DFT results

We ran transition-state theory on HSE06-D3(BJ)//r2SCAN+rVV10 (no better than guessing on published processes) on the initial uptake of RuO4 with no inhibitor on amorphous Si₃N₄ with 4.3 NH₂ and 4.3 NH per 100 Å² versus amorphous SiO₂ with 4.1 OH per 100 Å² (precursor at 10 Pa) (remark: r2SCAN+rVV10 missed its lab check on sticking probabilities; first steps on ideal surfaces, not a film's selectivity; one patch of a glass that a learned potential made; the limits are for a further step that takes 1 s or no time; the slab has a lower form; this approach missed its lab check on selectivity) and found that its lower-bound log₁₀ uptake-rate ratio, Si₃N₄/SiO₂, at 150 °C is 1.1, its lower-bound log₁₀ uptake-rate ratio, Si₃N₄/SiO₂, at 250 °C is 0.9, its lower-bound log₁₀ uptake-rate ratio, Si₃N₄/SiO₂, at 350 °C is 0.8, its upper limit of lg(R_Si₃N₄/R_SiO₂) at T = 150 °C is 12.8, its upper limit of lg(R_Si₃N₄/R_SiO₂) at T = 250 °C is 12.6 and its upper limit of lg(R_Si₃N₄/R_SiO₂) at T = 350 °C is 12.6.